* HfCp(NMe2)3 adsorbed on chlorinated monoclinic HfO2(-111), with 2.3 terminal Cl and 6.9 bridging Cl per nm², 0.76 intact molecules per nm²: r2SCAN+rVV10 net Bader charge on the adsorbate 0.03 e, vacuum level shift on adsorption -0.19 eV
* hydroxylated α-Al2O3(0001) with 15.3 bridge-bonded OH per nm², in which 5.1 OH per nm² have been substituted by F, reaction OH(surface) + HF(g) → F(surface) + H2O(g), surface unit cell of 1.37 nm²: r2SCAN+rVV10 (remark: not checked against measurements) mean reaction energy (from zero up to this coverage) -0.70 eV, mean reaction energy (from 0.7 per nm² up to this coverage) -0.69 eV
* gas-phase reaction YCl3(NMe3) → YCl3 + NMe3: a collision-limit estimate on ωB97M(2)//PBE0-D3(BJ) (remark: not checked against measurements) log10 of an upper bound on the high-pressure rate constant in s⁻¹ (200 °C) -0.4, log10 of an upper bound on the high-pressure rate constant in s⁻¹ (300 °C) 2.9, log10 of an upper bound on the high-pressure rate constant in s⁻¹ (400 °C) 5.2
* gas-phase dissociative electron attachment e⁻ + InH2(OEt) → InH(OEt) + H⁻: CCSD(T)//ωB97X-D3(BJ) (remark: not checked against measurements) thermochemical threshold energy at 0 K 2.24 eV
* dissociation of adsorbed MoOBr into MoO* and Br* on Si-terminated t-MoSi2(112) (tetragonal): r2SCAN+rVV10//rev-vdW-DF2 (remark: the same calculation in rev-vdW-DF2 missed its lab check) activation barrier from the adsorbed reactant 0.63 eV
* first transition state in the aqueous oxidation of the Si-H bond of Si(SiH3)(PH2)(OH)-H (a cluster model of silicon with phosphorus) by H2O2, 3 further explicit waters, etchant at 1 mol/L, multistep oxidation; at this point: Si-O forms and H transfer: ωB97M-V/SMD//B3LYP-D4 Si-H Wiberg bond order (bond to the leaving group) 0.80, intrinsic atomic orbital charge on the central Si 0.87 e, intrinsic atomic orbital charge on the leaving H -0.26 e, Si-O Wiberg bond order (forming bond) 0.32
* Ge + Os system (two neutral atoms in free space), head-on approach along the lowest potential curve found, at the stated c.m. energy: scalar-relativistic LDA (remark: not checked against measurements; lacks spin-orbit coupling, which matters here) distance of closest approach (at 1 eV) 1.696 Å, distance of closest approach (at 3 eV) 1.651 Å, distance of closest approach (at 10 eV) 1.537 Å, distance of closest approach (at 30 eV) 1.364 Å, distance of closest approach (at 100 eV) 1.119 Å
* an In dangling bond (backed by two P and one O) near the interface of Al2O3 on In-terminated InP(001), 0.4 Å into the InP from interface 2, the lower cation-terminated (001) face of InP against Al2O3, total charge 0, reaction: In-H → bare In + H in a nearby bond: r²SCAN (remark: one path at one site in one model; the bonds that change differ from those named; the products have a lower arrangement; only H's modes are counted; not checked against measurements) zero-point correction to the forward barrier (with hydrogen) -0.047 eV, zero-point correction to the forward barrier (with deuterium) -0.033 eV, zero-point correction to the reverse barrier (with hydrogen) -0.094 eV, zero-point correction to the reverse barrier (with deuterium) -0.067 eV, zero-point correction to the reaction energy (with hydrogen) 0.048 eV, zero-point correction to the reaction energy (with deuterium) 0.034 eV
* clean AlN (11-20), reaction In(CH3)3(g) → In(CH3)2* + CH3* (dissociative adsorption; In(CH3)2 goes to the N atom and CH3 to the Al atom) at two bonded surface atoms (bare Al and bare N), surface cell area 1.07 nm²: r2SCAN+rVV10 (remark: not checked against measurements) adsorption energy before reaction (negative if bound) -2.32 eV
* gas-phase reaction SiCl3(dmp) → SiCl3 + dmp, dmp: 3-dimethylaminopropyl: a collision-limit estimate on r2SCAN-D4//PBE0-D3(BJ) (remark: not checked against measurements) log10 of an upper bound on the high-pressure rate constant in s⁻¹ (200 °C) -17.5, log10 of an upper bound on the high-pressure rate constant in s⁻¹ (300 °C) -10.7, log10 of an upper bound on the high-pressure rate constant in s⁻¹ (400 °C) -6.0
* atomic Ga incorporated interstitially in a-C:H ([H] = 36 at.%), energetically preferred site of each cell, arithmetic mean over cells: HSE06 on r2SCAN geometries (remark: not checked against measurements; the glass is a bond-switching model; charge or spin leaves the guest in some cells) transition level above valence band (+1/0) 0.92 eV
* Rh monomer on Cu(110): PBEsol (remark: the same calculation in r2SCAN+rVV10 missed its lab check on metal adatoms) adsorption energy from the free atom (negative if bound) -5.390 eV
* SiCl(CH3)2(ads) → Si(CH3)2(ads) + Cl(ads) on the Ir(111) surface: optB88-vdW//rev-vdW-DF2 (remark: the same calculation in rev-vdW-DF2 missed its lab check) activation barrier from the adsorbed reactant 0.48 eV
* the gas-phase reaction ZnH(OMe) → ZnH2 + HCHO: CCSD(T)//PBE0-D3(BJ) (remark: not checked against measurements) activation enthalpy at 298 K (one step) 152.6 kJ/mol
* dissociation of adsorbed CHOH into HCO* and H* on Si-terminated t-WSi2(112) (tetragonal): rev-vdW-DF2 (remark: this method missed its lab check; the surface itself rearranges) activation barrier from the adsorbed reactant 0.82 eV
* O-deficient orthorhombic Pca2_1 Hf0.25Zr0.75O2 with uncompensated vacancies on 3.12% of the O sites, zero stress, one Zr24Hf8O62 special quasirandom structure (SQS): r2SCAN+rVV10 volume per cation site 33.57 Å³, mean polar displacement of the anions from their fluorite sites 0.305 Å